Simulation summary

With HSE06 hybrid DFT, we obtain for a (110)-oriented orthorhombic ZnMg2O3 surface in No. 36 (9.8 Å film) a surface energy per unit area of 1.25 J m-2. With DFT (PBEsol), we obtain for the neutral point defect V_Mn in cubic MnK4Cl6 in No. 229 (44-atom cell) a total spin moment m_s of the cell of 13 μB and a maximum spin magnetic moment on a single atom of 4.125 μB. Calculations on monoclinic Au2Pd8Te in No. 12 with r²SCAN+SOC yield a density of electronic states g(E) within roughly 0.4 eV on either side of the Fermi level of 0.789 states/eV per atom. Calculations on a (001)-oriented orthorhombic SnIn2O5 surface in No. 63 (10.5 Å film) with DFT (PBEsol) yield a calculated direct gap E_g,dir of 1.484 eV. With PBEsol+SOC, we obtain for the (010) surface of Co2PtNi3 in Amm2 (3.9 Å film) a calculated VBM–CBM gap of 0.00 eV. With DFT (PBEsol), we obtain for tetragonal AgLaMgCa in No. 99 a heat of formation of -0.17 eV atom⁻¹. With r2SCAN meta-GGA, we obtain for YScTa2O8 in P2 a heat of formation of -3.54 eV atom⁻¹. Calculations on IrPtCo6Si4 in Pm with r2SCAN meta-GGA yield a density of electronic states g(E) within roughly 0.4 eV on either side of the Fermi level of 0.545 states/eV per atom, a spin polarisation in the vicinity of the Fermi level of -33.06 % and a maximum spin magnetic moment on a single atom of 1.255 μB.